## Zn$_{2}$SnO$_{4}$ (P$_{4122}$) with 3.12% of the Zn atoms replaced by Al (7.7×10²⁰ cm⁻³), periodic array of neutral dopants, site beside 6 O, at the undoped r2SCAN lattice, no spin-orbit coupling
TASK on r²SCAN geometries results
remark: not checked against measurements
Fermi energy referenced to the CBM (RBA, dopant-free host, same electron density): 0.888 eV
g(E$_{F}$) of the undoped host in the rigid-band model at equal electron concentration: 1.6e+21 per eV per cm³

## reaction of TiHBr$_{3}$ with H$_{2}$ to form TiH$_{2}$Br$_{2}$ and HBr in the gas phase
ωB97X-D3(BJ) results
length of the newly formed Ti–H bond in the first product: 1.67 Å
Ti–H Mayer bond order in the first product (new bond): 0.97
partial atomic charge (Hirshfeld) on Ti in product 1: 0.41 e
r(H–Br) for the bond formed in the second product: 1.42 Å
H–Br Mayer bond order in the second product (new bond): 0.99